transition-state theory on RPBE with r²SCAN+rVV10's prefactor predicts that Re_1 on clean TaC(100) (remark: the same calculation in r2SCAN+rVV10 missed its lab check on barriers; functionals disagree on its spin) has a rate per path of hopping in the easiest direction (25 °C) of 2.6e+06 s⁻¹, a rate per path of hopping in the easiest direction (100 °C) of 3.2e+07 s⁻¹, a rate per path of hopping in the easiest direction (250 °C) of 5.5e+08 s⁻¹ and a rate per path of hopping in the easiest direction (400 °C) of 2.7e+09 s⁻¹. HSE06 ΔSCF on r²SCAN+rVV10 geometries predicts that a surface C atom (bonded to 4 H; 0.7 Å above the adsorbate-free surface's top heavy atom) beside reacted atomic H (turned into CH4 (with CH3 from the slab, with no bond to the surface)) on α-cristobalite SiO2(101) with 2.4 OSiMe3 and 2.4 OH per nm² (coverage 0.61 per nm²) (remark: its lab check passed, but had no case like this; one of several forms of this termination; other products may be lower) has a core-level C 1s binding energy (from the vacuum level of the adsorbate-free surface, calibrated to one measured line) of 289.74 eV.